Calculated properties

Calculations on Mo on Al's site in wurtzite AlN in P63mc (charge +1, spin 1, about C3v symmetry, nucleus: Mo with 4 N at 1.96 to 2.06 Å, part of the defect and with the most spin) with HSE06 yield a Voronoi spin population of the atom of 1.565 electrons, an atomic s spin population ρ_s (PAW sphere) of 0.007 electrons, a p-orbital spin population in the atom's PAW sphere of -0.006 electrons and a d contribution to the site's PAW-sphere spin magnetisation of 1.395 electrons.

With PBEsol ΔSCF on r2SCAN+rVV10 geometries, we obtain for a C atom (in C2H5Zn; bonded to 2 H, C and Zn) of reacted ZnEt2 (split into C2H5Zn (on Ru) and C2H5 (on Ru)) on Ru(0001), with a quarter layer of O in hcp hollows (2×2) (coverage 0.57 per nm²) (remark: not checked against measurements; other products may be lower) a core-level C 1s binding-energy shift (relative to C bonded to 2 H, C and Zn in gaseous ZnEt2, after adding the adsorbate-free surface's work function) of -1.10 eV.

With rev-vdW-DF2//r2SCAN+rVV10, we obtain for the removal of one surface atom as TiF4(g) on (001)-oriented anatase-phase TiO2 with HF adsorbed on its previously bare surface at an areal density of 7.0 nm⁻² (1.28 nm² cell) (remark: not checked against measurements; a rebuilt layer, which a real surface needn't reach; an upper bound; the starting surface has a lower form) a lowest-energy removal cost among the sites examined, any ligands taken off the surface of 3.81 eV.

Calculations on gaseous Zn(Me-amd)2 (name: bis(N,N'-dimethylacetamidinato)zinc) with binary-encounter-Bethe (BEB) theory on Hartree-Fock orbitals with an ωB97M-V threshold (remark: this method missed its lab check) yield a σ_max (total electron-impact ionization) of 31.3 Å².

With rev-vdW-DF2, we obtain for the band of the rock of CH3 bonded to N (the 2nd highest in wavenumber of 4 such; one mode per cell) at the reacting site after the step SiMe3(NMe2) → SiMe3* + NMe2* on bare α-quartz SiO2(0001) reconstructed with surface Si-O-Si bridges (1.4 nm² cell) (remark: such values missed their lab check in r2SCAN+rVV10; the product may have lower forms) an ω_harm of 1126 cm^-1.

With HSE06 ΔSCF on r2SCAN+rVV10 geometries, we obtain for an N atom (bonded to 2 H and N, and to Ga of the surface) of intact adsorbed N2H4 on bare GaAs(110) surface (coverage 0.74 per nm²) (remark: not checked against measurements) a N 1s core-level shift (CLS) from the line of N with bonds to 2 H and to N in gas-phase N2H4 of -0.17 eV.

With HISS, we obtain for the O_N–Li_Ga center in wurtzite GaN in #186 (net spin 1 μB at charge 0 and 0 μB at charge -1) (remark: such values missed their lab check) a vertical transition energy for radiative electron capture, initial charge state 0 of 1.96 eV, a vertical optical transition energy for electron ionization at q = -1 of 3.76 eV, a vertical emission energy for radiative capture of a hole by the defect in charge state -1 of 0.30 eV and a vertical photoionisation energy for hole release from charge state 0 of 2.10 eV.

Calculations on diffusion of interstitial helium in zinc-blende InP in #216 (path: the lowest for long-range travel, charge 0) with r2SCAN (remark: a rival form or path lies close; this method missed its lab check) yield a pressure derivative of the migration barrier, dE_m/dP of 2.5 Å3, a slope of migration energy vs. tensile biaxial strain in the (001) plane of -10 meV/%, a lowest (signed) strain coefficient of the migration energy among orientations, under uniaxial tension along [110] of -19 meV/% and a max. dE_m/dε over orientations (uniaxial stress ∥ [110], tensile ε > 0) of 9 meV/%.

Calculations on an adlayer of iPr-amd on Al/Cu-terminated θ-CuAl2(101) (1.88 nm² cell, iPr-amd: N,N'-diisopropylacetamidinate) with RPBE//rev-vdW-DF2 (remark: not checked against measurements; the surface itself rearranges; at best metastable in rev-vdW-DF2; may be far too high, as forms that rebuild the surface were set aside) yield a coverage-dependent average formation energy per adsorbate, θ = 2.7 nm⁻², relative to CH4, NH3 and H2 in the gas phase of 10.62 eV.

With RPBE, we obtain for indium at the coincidence-lattice interface of rhodium (111) with the titanium-terminated (111) face of TiN (one solute atom per 1.00 nm², matched at 16:13 surface cells, rotated by 13.9°, TiN strained by -0.4% and -0.4%) (remark: not checked against measurements; an idealized interface, with no sites tried inside the TiN) a min E_seg vs. substitutional solute in bulk Rh (E_seg < 0: segregation favored) of -0.26 eV.

With LAK on r2SCAN geometries, we obtain for heavily Al-doped diamond (Fd-3m, doping concentration 2.8 × 10²¹ cm⁻³, 1.56% of C lattice sites) (periodic array of neutral dopants, at the undoped r2SCAN lattice, no spin-orbit coupling) (remark: not checked against measurements; its carriers are neither clearly free nor bound; the valence band edge is ill-defined) a doping-induced valence-band-edge shift ΔE_v for the lowest split component (minority spin) of -1.017 eV, a spectral weight of the lowest-energy component of the split valence band maximum in the minority-spin channel of 31 %, a doping-induced energy shift of the second-lowest VBM sublevel, minority spin of 0.641 eV and a minority-spin spectral weight of the second-lowest level of the split valence band edge of 65 %.

Calculations on a Ga atom (neighbours O at 1.85, 1.85 and 1.86 Å; H at 1.61 Å; nearest metal In at 3.03 Å; 1.61 Å from the defect) at an O vacancy holding one H (charge +1; as H on metal; the missing O was bonded to 2 Ga and 1 Zn; nearest metals Ga at 1.7 Å, Zn at 2.1 Å, Ga at 2.8 Å, Zn at 2.9 Å and In at 3.4 Å) in amorphous In-Ga-Zn oxide (In:Ga:Zn = 2:1:2) with r2SCAN ΔSCF (remark: not checked against measurements; a learned potential made the glass; includes a lasting rearrangement of the glass; without the cell's charged background, about 0.2 eV higher per unit of positive charge) yield a Ga 2p XPS binding energy shift vs. the mean over Ga atoms in the defect-free film of 0.49 eV.

With r2SCAN with a full core hole, we obtain for an O atom (of a hydroxyl; neighbours Ga at 1.84 Å (which has 4 O), Ga at 1.89 Å (5 O); H at 1.044 Å; 1.04 Å from the defect) at interstitial H (charge +1; as a hydroxyl; nearest metals Ga at 2.3 Å, Ga at 2.4 Å, Zn at 2.4 Å, Ga at 2.7 Å and Ga at 2.8 Å) in amorphous gallium-zinc oxide (5:1 Ga:Zn) (remark: such values missed their lab check; a learned potential made the glass) a ΔE_onset (O K-edge XAS, relative to the same atom without the defect) of 1.53 eV and an O K-edge XAS centroid shift vs. the same atom in the defect-free structure of 1.43 eV.

With HSE06, we obtain for Hf_Mg in B1 MgO (net spin 1 μB at charge +1 and 2 μB at charge 0) (remark: from an extrapolated curve; such barriers missed their lab check, and real ones can be far lower) a classical e⁻ capture barrier (CCD curve crossing, q_initial = +1) of 0.23 eV and a Marcus barrier for electron capture in charge state +1 of 0.23 eV.

Calculations on a Zn atom (bonded to 4 O; 2.88 Å from the defect) at interstitial H (charge -1; as H on metal; nearest metals Zn at 1.7 Å, Ga at 1.9 Å, Zn at 2.1 Å, Ga at 2.4 Å and Zn at 2.9 Å) in amorphous indium gallium zinc oxide with an atomic ratio of In:Ga:Zn = 1:3:6 with r2SCAN (remark: such values missed their lab check; a learned potential made the glass; usually not the lowest form at this charge) yield a ⁶⁷Zn NMR quadrupolar coupling parameter C_Q of -16.2 MHz and an electric field gradient asymmetry parameter of 0.62.

Calculations on the reaction Si-CH3 + CH3OH → Si-OCH3 + CH4 of one molecule with one Si-CH3 bond in Si27C18O45H54 model of porous organosilicate glass (SiCOH) with two methyls for every three silicon atoms (mean over 3 typical bonds) with r2SCAN on r2SCAN+rVV10 geometries (remark: barely checked against measurements; the glass is a bond-switching model; probably about 0.2 eV too low, to judge by coupled cluster on molecules) yield a transition-state energy relative to the gas-phase molecule and pristine glass of 1.87 eV and an E_TS − E(lowest state of the molecule beside the bond) of 2.15 eV.

With r2SCAN, we obtain for a Si vacancy near the interface of HfSiO4 on Si(001) (1.8 Å into the Si from interface 1, the upper (001) face of Si against HfSiO4, at a site bonded to 4 Si) (remark: one site in one model; the defect moves or rebonds away from this site; includes a wider rearrangement of the stack; the same calculation in HSE06 missed its lab check) an E(+1/0) − E_V, with E_V of Si of 0.44 eV.

With a collision-limit estimate on ωB97M(2)//PBE0-D3(BJ), we obtain for the gas-phase reaction CuCp(PF3) → CuCp + PF3 (remark: not checked against measurements) an upper-bound log10 k(p→∞) at 200 °C, with k in s⁻¹ of -4.9, an upper-bound log10 k(p→∞) at 300 °C, with k in s⁻¹ of -0.8 and an upper-bound log10 k(p→∞) at 400 °C, with k in s⁻¹ of 2.1.

Calculations on (CH3)2NNH2* decomposition into N(CH3)2* and NH2* on the Mo(110) surface carrying 2.3 acac groups per nm² (1.75 nm² cell, acac: acetylacetonate) with harmonic transition-state theory on rev-vdW-DF2 (remark: this method missed its lab check on clean surfaces' barriers; the layer has a lower arrangement that the search missed; may be too fast, as any rise to the separated fragments isn't counted) yield a log10 of the forward rate coefficient in s⁻¹ at 200 °C of 9.4, a log10 of the forward rate coefficient in s⁻¹ at 300 °C of 10.2 and a log10 of the forward rate coefficient in s⁻¹ at 400 °C of 10.7.

With CCSD(T)//ωB97X-D3(BJ), we obtain for the gas-phase dissociative ionization e⁻ + InCpCl2 → InCpCl⁺ (rearranged) + Cl + 2 e⁻ (remark: not checked against measurements) an E_th (thermochemical, 0 K) of 10.40 eV.

With HSE06, we obtain for an Al vacancy near the interface of Al2O3 on Al0.25Ga0.75N(0001) (0.8 Å into the Al0.25Ga0.75N from interface 1, the Ga face, (0001), of Al0.25Ga0.75N against Al2O3, at a site bonded to 3 N + 1 O) (remark: one site in one model; a metastable level; a broken-symmetry spin state; this method missed its lab check) a vertical charge transition level above the Al0.25Ga0.75N VBM (charge 0 → -1) of 1.82 eV, an E_rel (q: 0 → -1, after the vertical transition) of 0.68 eV, a vertical charge transition level above the Al0.25Ga0.75N VBM (charge -1 → 0) of 0.37 eV, an E_rel (q: -1 → 0, after the vertical transition) of 0.77 eV and a ΔQ = (Σ m_i ΔR_i²)^½ between charge states 0 and -1 of 2.3 amu^½ Å.

Calculations on the etch reaction SnF4(s) + 3 NH3(g) → SnF(NH2)3(g) + 3 HF(g) of solid SnF4 in I4/mmm with rev-vdW-DF2//r2SCAN+rVV10 (remark: only r2SCAN+rVV10 has a lab check's verdict) yield an energy of the overall reaction per atom removed of 2.78 eV.

With HSE06 ΔSCF on HSE06+D3(BJ) geometries, we obtain for a Hf atom (bonded to 5 O at 2.03 to 2.13 Å; 2.0 Å from the defect's centre; 2.3 Å into the amorphous HfO2 from the interface) at an O vacancy (charge 0; 1.5 Å into the amorphous HfO2 from the interface) in a stack of amorphous HfO2 on monolayer WSe2 (remark: atoms' shifts narrowly missed their lab check; one small model of the interface; the frozen core made Hf's shifts 21% too large in test molecules) a Hf 4f binding energy shift relative to the average inside the defect-free amorphous HfO2 of -0.86 eV.

With harmonic transition-state theory on optB88-vdW//rev-vdW-DF2, we obtain for the reaction Rh(MeCp)(chd)* → Rh(cyclo[C(CH2)CHCHCHCH])(chd)* + H* on Rh(211) precovered with 7.9 O per nm² (1.78 nm² cell, chd: 1,3-cyclohexadiene) (remark: the same calculation in rev-vdW-DF2 missed its lab check on clean surfaces' barriers; the layer rearranges into a higher form than its reference, and a lower one may exist; may be too fast, as any rise to the separated fragments isn't counted) a log10 of the reactive uptake coefficient at 300 °C, excluding site blocking by the layer of -0.1.